{"compound": "baddeleyite-type hafnia", "system": "Ba–Ta complex (Ba_Hf–Ta_Hf), spin magnetic moments of 1 and 2 μB in charge states -2 and -3, respectively", "method": "HSE06", "remark": "the spin is unsure; the pair isn't bound at some charges; the host also self-traps holes; such energies were too low in their lab check", "Eem^vert (h⁺ capture, initial q = -3) [eV]": 4.83}
{"compound": "dried amorphous SiO2, with strained, exposed Si and 1.4 free OH per nm²", "system": "Mo atom (bonded to 12 C, and to Si of the surface) of intact adsorbed Mo(C6H6)2, coverage 0.69 per nm²", "method": "PBEsol ΔSCF on r2SCAN+rVV10 geometries", "remark": "its lab check passed, but had no case like this; one small patch, and a learned potential made the glass; the surface is metastable, as it has a lower form; its calibration, in a metal, may not carry over; less sure for a transition metal in a compound", "binding energy Eb of the molybdenum 3d5/2 level with respect to the vacuum level of the surface without adsorbates (calibrated to one measured line) [eV]": 234.31}
{"compound": "grain-boundary diffusion of Ni along the (11-24)[1-100] symmetric tilt boundary of hcp Ru", "method": "r2SCAN", "remark": "this method missed its lab check", "ΔE_seg (reference: most stable solute site in bulk Ru, negative = segregation favored) [eV]": -0.36}